Calculated properties

The 193Ir Mössbauer spectrum of La2IrPt4Ga3 (P-4m2) was studied in DFT (r2SCAN), where its chemical isomer shift of Ir relative to iridium metal equals -0.05 mm/s.
The 193Ir Mössbauer effect in rhombohedral gold iridium sulfide AuIrS2 (No. 166) was studied in DFT (r2SCAN), where its chemical isomer shift of Ir relative to iridium metal equals -0.42 mm/s.
The 193Ir Mössbauer spectrum of Ca2IrPtZn (Imm2) was studied in DFT (r2SCAN), where its chemical isomer shift of Ir relative to iridium metal equals 1.17 mm/s.
The 193Ir Mössbauer effect in rhombohedral intermetallic SrIrZnSn (No. 160) was studied in DFT (r2SCAN), where its chemical isomer shift of Ir relative to iridium metal equals 0.29 mm/s.
Within DFT (r2SCAN), the 193Ir Mössbauer effect in tetragonal intermetallic CaTa2Ir2 (No. 139) is found to have a chemical isomer shift of Ir relative to iridium metal of 2.84 mm/s.
Within DFT (r2SCAN), the 193Ir Mössbauer spectrum of YScIrPd (F-43m) is found to have a chemical isomer shift of Ir relative to iridium metal of 2.01 mm/s and an Ir quadrupole splitting of 0.00 mm/s.
Within DFT (r2SCAN), the 193Ir Mössbauer effect in monoclinic Na2GeIr2S6 (No. 12) is found to have a chemical isomer shift of Ir relative to iridium metal of -0.75 mm/s.
Within DFT (r2SCAN), the 193Ir Mössbauer effect in tetragonal intermetallic BaIrAgGa2 (No. 123) is found to have a chemical isomer shift of Ir relative to iridium metal of 0.33 mm/s.